Calculated properties

| Compound | System | Functional | Remark | Hafnium 4f7/2 core-electron binding energy shift (ΔCEBE) from the same level in the substrate [eV] | Initial-state part of BE(Hf 4f7/2) − BE(substrate Hf 4f7/2) [eV] | Core-hole screening contribution to the Hf 4f7/2 BE shift relative to the substrate signal [eV] |
|---|---|---|---|---|---|---|
| monoclinic HfO$_{2}$($\bar{1}$11) hydroxylated to 2.3 bridged and 2.3 terminal OH groups/nm² | surface Hf atom (bonded to 6 O, and to P of the adsorbate; 1.8 Å below the adsorbate-free surface's top heavy atom) beside intact adsorbed PH3, adsorption density 0.76 nm⁻² | r²SCAN ΔSCF on r²SCAN+rVV10 geometries | its lab check passed, but had no case like this; less sure for a transition metal in a compound | 0.09 | 0.07 | 0.02 |